vdW-DF3-opt1 gives substitutional Al on the Si site (site 6 of 14) in GeSi7 [P1, No. 1] (1 in 28) (remark: doubtful: it includes the strain energy of another functional's geometry) an energy of substitution of 0.58 eV.
PET-OMat-S (machine-learned potential) predicts that substitutional Mn on the Ta site (site 1 of 4) in Ta8Nb2C5 [P-1, No. 2] (1 in 16) has an energy of substitution of 1.37 eV.
r2SCAN predicts that substitutional Pt on the Rh site (12-fold site) in YRh3P [I4mm, No. 107] (1 in 15) has an energy of substitution of -0.35 eV.
PBEsol predicts that substitutional Mn on the Ni site (site 1 of 2) in HfMoNi6 [P-6m2, No. 187] (1 in 18) has an energy of substitution of 0.52 eV.
HSE06 predicts that substitutional Y on the Nb site in ilmenite-type LiNbO3 (1 in 8) has an energy of substitution of 2.77 eV.
r2SCAN gives Al substituting for Si (site 1 of 2) in Ge3Si2 [I-4m2] (1 in 20) an energy of substitution of 0.41 eV.
rVV10 gives substitutional As on the Te site (site 1 of 2) in In4Te2SeS [R3m, No. 160] (1 in 8) an energy of substitution of 0.93 eV.
LDA predicts that Hg substituting for Al in Ga3AlPAs3 [Pmm2] (1 in 4) (remark: doubtful: it includes the strain energy of another functional's geometry) has an energy of substitution of 1.81 eV.
vdW-DF-cx predicts that substitutional Ni on the Pt site in pyrite PtN2 (1 in 16) (remark: doubtful: it includes the strain energy of another functional's geometry) has an energy of substitution of 0.21 eV.
PBEsol predicts that substitutional Te on the S site in Cd2Hg2SSe3 [Pm, No. 6] (1 in 4) has an energy of substitution of 0.43 eV.
PBEsol gives Si substituting for B (next to 4 N) in B5N3P2 [Imm2] (1 in 35) an energy of substitution of 1.43 eV.
HSE06 predicts that substitutional Ba on the Cs site in Cs2PtF4Cl2 [I4/mmm, No. 139] (1 in 8) (remark: doubtful: it includes the strain energy of another functional's geometry) has an energy of substitution of -1.68 eV.
PET-OMat-S (machine-learned potential) predicts that Mn substituting for Ti in TiTa2Nb5C4 [P3m1] (1 in 4) has an energy of substitution of 1.26 eV.
HSE06 gives substitutional Pd on the Au site in Ba4SrAu [P21/m, No. 11] (1 in 4) (remark: doubtful: the k-mesh, or the interpolation on it, may be too coarse) an energy of substitution of -0.01 eV.
optB86b-vdW predicts that substitutional Pt on the Al site (site 4 of 4) in kyanite (Al2SiO5) (1 in 8) (remark: doubtful: it includes the strain energy of another functional's geometry) has an energy of substitution of 8.79 eV.
PET-OMat-S+D3(BJ) (machine-learned potential) predicts that substitutional Si on the In site (site 3 of 7) in In7NP6 [Cm, No. 8] (1 in 21) has an energy of substitution of 0.12 eV.